Calculated properties

Q: What does PBEsol ΔSCF on r2SCAN+rVV10 geometries give for a W atom (in F5W; bonded to 5 F, and to N and O of the surface) of reacted WF6 (split into F5H2NW (with NH2 from the slab, on Hf and O) and F (on Hf)) on aminated monoclinic HfO2(001), with 3.8 bridging NH2 and 3.8 bridging OH per nm² (coverage 0.95 per nm²) (remark: not checked against measurements; the surface is metastable, as it has a lower form; other products may be lower; less sure, as electrons probably drifted into a level that the hole pulls down; less sure for a transition metal in a compound)?
A: The ΔE$_{B}$(W 4f7/2) relative to W bound to 6 F in WF$_{6}$(g) is -4.38 eV.